First-principles data

Tl2VCS (space group P-6m2), (11-20) surface, 5.2 Å film by DFT-r2SCAN → ionization potential (IP) 3.51 eV